{"formula": "α-cristobalite SiO2(101) with 4.9 single Si-OH groups per nm²", "case": "reaction O-HfCl3* + N2H4 → O-HfCl2(NHNH2)* + HCl (co-reactant's ligand exchange; following O-H* + HfCl4 → O-HfCl3* + HCl; the grafted Hf is bonded to one O and one OH of the surface), 1.63 nm² surface cell", "xc": "r²SCAN+rVV10", "remark": "the saddle may be that of another motion", "lower bound on the transition state's imaginary frequency [cm-1]": 24}
{"formula": "(2×1)-reconstructed Si(001) slab with the remaining surface sites capped by H atoms", "case": "reaction AlCl3(g) → AlCl2* + Cl* (dissociative adsorption) at the two atoms of one dimer (bare Si and bare Si), 2.36 nm² supercell", "xc": "r²SCAN+rVV10", "remark": "the saddle may be that of another motion; so low a frequency is only rough", "lower bound on the transition state's imaginary frequency [cm-1]": 32}